Simulation summary

crystal  space group  theory  remark  excess enthalpy over a mechanical mixture of Cmcm Cs2LiSb and Cmcm Rb2LiSb [meV/atom]
CsLi2Rb3Sb2  Pm  DFT-LDA  doubtful: it includes the strain energy of another functional's geometry  2.982